compound; system; functional; remark; log10 of the rate constant of the forward reaction in s⁻¹ at 200 °C; log10 of the rate constant of the forward reaction in s⁻¹ at 300 °C; log10 of the rate constant of the forward reaction in s⁻¹ at 400 °C; log₁₀(k_−1/s⁻¹), reverse step, per site with θ = 1 for each reacting adsorbate, T = 300 °C
splitting of chemisorbed Ru(C6H6) into a ruthenium adatom and adsorbed C6H6 on Ru(10-15); -; harmonic transition-state theory on rev-vdW-DF2; this method missed its lab check on barriers; 4.3; 5.7; 6.7; 7.0
dissociation of adsorbed RhF into adsorbed Rh and F on Rh(111) with 4.0 preadsorbed I atoms per nm²; surface cell area 1.01 nm²; harmonic transition-state theory on r2SCAN+rVV10//rev-vdW-DF2; "the same calculation in rev-vdW-DF2 missed its lab check on clean surfaces' barriers; the saddle has no imaginary mode on a rigid slab; the slab's lower magnetic state isn't used"; 7.5; 8.2; 8.8; 10.0
CCHCHC(O)CHC(ads) → CCHC(O)CHCC(ads) + H(ads) on the Mo(110) surface; -; harmonic transition-state theory on rev-vdW-DF2; this method missed its lab check on barriers; 5.5; 6.8; 7.8; 4.9
dissociation step SiF2CH3(a) → CH3(a) + SiF2(a) on the Si-terminated C49-TiSi2(021) slab (bulk cell with a < c < b); -; harmonic transition-state theory on optB88-vdW//rev-vdW-DF2; the same calculation in rev-vdW-DF2 missed its lab check on barriers; -1.1; 1.2; 2.9; 1.1
the reaction CHCHCHCHCCHO* → CCHCHCHCCHO* + H* on Ir(211); -; harmonic transition-state theory on rev-vdW-DF2; this method missed its lab check on barriers; 4.0; 5.7; 6.9; 5.1